DFT results

- Rb$_3$In$_2$CrO$_6$ [R-3m]: r2SCAN density 6.00 g/cm3, energy above the lowest-energy combination of other phases 58 meV/atom, cohesive energy of the solid 4.10 eV/atom